| Crystal | Space group | System | Theory | Remark | Result |
|---|---|---|---|---|---|
| K4ZnGa12P10 | I-43m | - | r²SCAN | - | density 4.09 g/cm3; energy above the convex hull of competing phases 17 meV atom⁻¹; cohesive energy per atom 3.18 eV atom⁻¹ |
| CdZnSi2P4 | I-4 | - | r²SCAN+rVV10 | - | incompressibility 90 GPa |
| tetragonal Al₂CS | I4̄2d, no. 122 | - | r²SCAN | - | incompressibility 121 GPa |
| tetragonal Ba₂SiAs₄ | I4̄2d, no. 122 | - | HSE06 | - | calculated bandgap 1.23 eV |
| monoclinic RbCrVO₃F₃ | P2₁/m, no. 11 | - | HSE06 | the magnetic order is undecided | net spin moment 0.33 μB per atom |
| Hg5Bi2 | R-3m | (11-23) surface | r²SCAN+rVV10 | - | surface energy 0.45 J m-2 |
| Tl3VO4 | Imm2 | - | r²SCAN | - | net spin moment 0.00 μB per atom |
| triclinic SbAs₉Cl₂₆ | P1, no. 1 | - | rev-vdW-DF2 | - | atomic volume 28.3 Å^3/atom |